compound  space group  system  theory  me* [mₑ]
zirconium hafnium titanium oxide (Zr2HfTiO8)  P1  ε_biax = +1% in the (100) plane  TPSS  2.67
ZnHgSiSe2S2  P-4  ε_biax = -1.5% in the (110) plane  PBEsol  0.17